DFT results

Compound	Symmetry	Case	Functional	Remark	Result
amorphous WO3 with an OH density of 4.1 nm⁻², as a model of native W oxide	-	H2O adsorbed on a full inhibitor layer of butanethiol (bound by BuSH + OH* → C4H9S* + H2O; 4.1 per nm²), 1.46 nm² slab cell, gas phase at 10 Pa	transition-state theory on r²SCAN+rVV10	this method missed its lab check on layers' densities and losses; one patch of a glass that a learned potential made	log₁₀ of the equilibrium fractional surface coverage of the undissociated molecule at 250 °C, reactions excluded -6.0
a-Al2O3 (7.2 OH/nm²)	-	reaction [C2H3O2]* + MoCp2H2 → H* + [C2H3O2]MoH(C5H5)2* (MoCp2H2 = bis(cyclopentadienyl)dihydridomolybdenum) at a full inhibitor layer of acetic acid (bound by AcOH + OH* → C2H3O2* + H2O; 5.4 per nm²), 1.11 nm² slab cell, gas phase at 10 Pa	transition-state theory on rev-vdW-DF2//r²SCAN+rVV10	not checked against measurements; a higher saddle may lie on the way; an unconfirmed saddle; one patch of a glass that a learned potential made; other bonds change too; the product can fall back, so it assumes a further step that takes 1 s; the reference layer relaxed to a lower form; the slab has a lower form; with estimated vibrations	log10 of the net rate per site in s⁻¹ at 150 °C, ignoring competing reactions -35.5; log10 of the net rate per site in s⁻¹ at 250 °C, ignoring competing reactions -28.9; log10 of the net rate per site in s⁻¹ at 350 °C, ignoring competing reactions -25.4
a-InGaZnO4	-	O atom (bonded to 1 In, 1 Ga and 2 Zn at 1.99 to 2.23 Å), non-defective cell, melt-quench realization 7	DFT (r2SCAN)	such values missed their lab check; a learned potential made the glass	¹⁷O quadrupolar coupling constant C_Q 1.66 MHz; electric field gradient asymmetry parameter 0.83
a free-standing (112) film of 8 cation layers cut from tetragonal (P42/nmc) ZrO2	-	indexed on a 3.6 × 3.6 × 5.2 Å cell, at -1.5% biaxial strain, bare	r²SCAN on r²SCAN+rVV10 geometries	not checked against measurements	surface energy σ (mean of both faces, relative to the equally strained crystal) 1.6 J/m²; relative energy (unstrained monoclinic P21/c bulk taken as zero) 561.1 meV per cation; E_bulk(parent crystal, same strain) − E_bulk(monoclinic P21/c, unstrained) 99.1 meV per cation; vacuum-level difference ΔE_vac between the two sides (absolute value) 0.00 eV
SiCl4 on unpassivated AlN(10-10)	-	coverage 1.08 per nm², reacted: split into SiCl3 (on Al and N) and Cl (on Al), 1 Si-Cl bond opened	RPBE-D3//r²SCAN+rVV10	not checked against measurements; other products may be lower	adsorption energy of the reacted state relative to the gas-phase molecule (negative if exothermic) -3.30 eV
HfZrO4	Pc	vacancy of O, on the O site with 2 Hf + 2 Zr neighbours at a mean 2.19 Å, net spin 1 μB at charge -1 and 0 μB at charge -2	DFT (r2SCAN)	one charge would lose its carrier to a band	configuration-coordinate difference ΔQ between the q = -1 and q = -2 equilibrium geometries 1.89 amu^½ Å; max. atomic displacement, -1/-2 0.11 Å
4H-SiC	-	vacant carbon site (VC), quasi-cubic (k) C site, total magnetic moment 1 μB for q = +1 and 0 μB for q = 0, metastable configuration for q = 0	DD-r²SCAN + one-dimensional multiphonon theory with HSE06 coupling	a lower electronic state was found; from an extrapolated curve; other routes probably dominate; such values missed their lab check badly, and real capture can be far faster	direct non-radiative multiphonon capture cross-section for electrons at 300 K, defect initially in charge state +1 1.7e-18 cm²
amorphous InGaZnO_x (In/Ga/Zn molar ratio 1/1/4)	-	Ga atom (bonded to 4 O; 2.41 Å from the defect) at interstitial H (charge +1; as a hydroxyl; nearest metals Zn at 2.3 Å, Ga at 2.4 Å, Ga at 2.7 Å, Zn at 2.8 Å and Zn at 3.2 Å)	LAK on r²SCAN geometries	such values missed their lab check; a learned potential made the glass; includes a lasting rearrangement of the glass	⁷¹Ga QCC (C_Q) 10.5 MHz
isolated neutral Cu–Ge atom pair	-	lowest electronic state obtained, classical binary collision, repulsive part of the potential only, germanium on copper at rest, incident energy in the lab frame	scalar-relativistic r²SCAN	not checked against measurements	elastic stopping cross section at 214 eV 379 eV Å²; elastic stopping cross section at 643 eV 734 eV Å²; elastic stopping cross section at 2143 eV 1330 eV Å²; elastic stopping cross section at 6429 eV 2020 eV Å²
the gas-phase dissociative ionization e⁻ + CF3CH=CHF → CF3CCHF + H⁺ + 2 e⁻	-	parent molecule: (E)-1,3,3,3-tetrafluoropropene	B2GP-PLYP-D3(BJ)//ωB97X-D3(BJ)	this method's mean absolute error is over its lab check's limit	thermodynamic threshold (T = 0 K) 18.52 eV
initially clean Si(100)-p(2×2) with buckled dimers after adsorption of 5.1 HCl molecules per nm²	-	reaction HCl(g) → HCl(surface, split or whole), surface area of 1.18 nm² per cell	r²SCAN+rVV10	this method missed its lab check on metals; a rebuilt layer, which a real surface needn't reach	mean ΔE_rxn from zero up to this coverage -2.30 eV; mean energy change of the reaction on going from 3.4 nm⁻² to this coverage -0.89 eV
rutile SnO2	P42/mnm	substitutional carbon on the oxygen site (CO)	DD-RSH-CAM	an unsure finite-size correction; the host's gap may be too wide	(6+/4+) level relative to the valence band maximum 2.31 eV; (6+/4+) level's depth below the conduction band minimum 1.83 eV
gaseous HfCl3(Me-amd)	-	name: trichloro(N,N'-dimethylacetamidinato)hafnium	r²SCAN-D4//ωB97X-D3(BJ)	not checked against measurements	IE_v 8.38 eV; first adiabatic ionization energy 8.03 eV; EA_vert 0.27 eV; EA_adiab 0.66 eV; vertical photodetachment energy of the anion 1.72 eV
dissociation of adsorbed AlH(CH3) into adsorbed Al(CH3) and H on the Al/Co-terminated CoAl(110) surface	-	-	harmonic transition-state theory on optB88-vdW//rev-vdW-DF2	the same calculation in rev-vdW-DF2 missed its lab check on barriers	log10 of the reverse rate coefficient in s⁻¹ per surface site at 300 °C, for unit coverages of the reacting species 12.0
interstitial H in amorphous In-Ga oxide (In:Ga = 3:1)	-	180-atom sample no. 2	HISS	a learned potential made the glass; the activation energy is too high, to judge by measurements	macroscopic migration barrier, highest saddle on the easiest long-range path minus deepest-site energy, q = +1 1.26 eV
amorphous InGaZnO_x (In/Ga/Zn molar ratio 1/1/2)	-	Zn atom (neighbours O at 1.94, 1.98, 2.17 and 2.26 Å; nearest metal Ga at 2.72 Å; 2.15 Å from the defect) at an O vacancy (charge +1; the missing O was bonded to 1 In, 1 Ga and 2 Zn; nearest metals Zn at 2.2 Å, Ga at 2.3 Å, In at 2.5 Å, Zn at 2.7 Å and Zn at 2.9 Å)	LAK on r²SCAN geometries	not checked against measurements; a learned potential made the glass; the isotropic part lacks core polarization; this form is never the stable one in HSE06	isotropic HFCC of ⁶⁷Zn 104 MHz; ⁶⁷Zn HFC tensor principal value of least magnitude 94.0 MHz; intermediate-magnitude principal value of the ⁶⁷Zn hyperfine tensor 102 MHz; largest-magnitude principal value of the ⁶⁷Zn hyperfine tensor 117 MHz
strontium-doped Hf0.5Zr0.5O2 in the polar Pca2_1 phase, Sr on 6.25% of cation sites with compensating V_O on 3.12% of O sites	-	(111) epitaxial film, 0% biaxial strain, alloy modeled by one Hf15Zr15Sr2O62 SQS	r²SCAN+rVV10	-	average transverse effective charge Z*_T of Sr 2.64 e; average transverse effective charge Z*_T of Hf 5.19 e; average transverse effective charge Z*_T of Zr 5.26 e; average transverse effective charge Z*_T of O -2.61 e
the gas-phase dissociative ionization e⁻ + TiCl4(PH3) → TiCl4 + PH3⁺ + 2 e⁻	-	-	B2GP-PLYP-D3(BJ)//ωB97X-D3(BJ)	not checked against measurements	thermodynamic threshold (T = 0 K) 9.93 eV
H3O⁺-assisted Si–N bond scission by HF in water at a corner SiH-NH unit of the silicon nitride cage cluster Si4(NH)6 with its remaining corners capped by H	-	associative mechanism, 3 additional explicit waters, preformed etchant complex at 1 mol/L	ωB97M-V/SMD//B3LYP-D4	this method missed its lab check; in ωB97M-V/SMD the path only runs downhill; the change with temperature is unreliable; ωB97M-V's Si-N barriers are far below those from measured etch rates	ΔG‡(80 °C, largest rise from reactants or any earlier minimum) 0.0 kJ mol⁻¹; log10 of the reaction rate per bond in 1/s from the Eyring equation at 80 °C with the preassociated etchant complex at 1 M 12.9
Σ57(871)[-111] STGB in bcc Mo	-	-	DFT (r2SCAN)	this method missed its lab check	GB energy 1.572 J/m²; grain-boundary free volume per unit area 0.18 Å
α-cristobalite SiO2(101) surface with 4.9 single silanol groups per nm²	-	O atom (in C9H17HfN2O3; bonded to H and O; donating an H bond to O) of the adsorbed product of the step O-Hf(C5H5)(NMe2)2* + O3 → O-Hf(C5H5)(NMe2)(NMeCH2-OOOH)* (earlier: HfCp(NMe2)3 binds at O-H and loses NMe2 as HNMe2), adsorbed at an areal density of 0.61/nm²	r²SCAN on r²SCAN+rVV10 geometries	the product may have lower forms	net Bader charge of the oxygen atom in the ground state -0.64 e
gaseous [BeBr2]2	-	-	PBE0-D3(BJ)	-	dipole moment μ 0.00 D; highest occupied molecular orbital (HOMO) energy -8.31 eV; calculated ΔE_HOMO-LUMO 7.41 eV; zero-point vibrational correction 22.9 kJ mol⁻¹; standard absolute molar entropy, 298 K 405 J/(mol K); harmonic wavenumber of the strongest infrared band 767 cm-1
bare tungsten(110)	-	reaction Hf(NMe2)4 → Hf(NMe2)3* + NMe2* (Hf(NMe2)4 = tetrakis(dimethylamido)hafnium) at a full inhibitor layer of methanesulfonic acid (bound by MeSO3H → CH3SO3* + ½ H2; 6.1 per nm²), 1.48 nm² slab cell, gas phase at 10 Pa	transition-state theory on rev-vdW-DF2//r²SCAN+rVV10	not checked against measurements; an inhibitor lifts off the surface, over an unknown barrier; from a constrained structure, not a true saddle; includes a rearrangement of the surface; the inhibitors move aside, over an unknown barrier; with estimated vibrations	log10 of the forward rate constant from the adsorbed state (s⁻¹) at 250 °C -29.4
a-Ga2O3	-	hydroxyl's O at an O vacancy holding two H (charge +2)	r²SCAN ΔSCF	a learned potential made the glass	O 1s binding energy shift scatter (1σ, 4 sites) 0.23 eV